DFT results

| formula | symmetry | case | functional | ionization potential (IP) [eV] |
|---|---|---|---|---|
| KC | Immm | (100) surface, 11.7 Å film | PBEsol | 3.85 |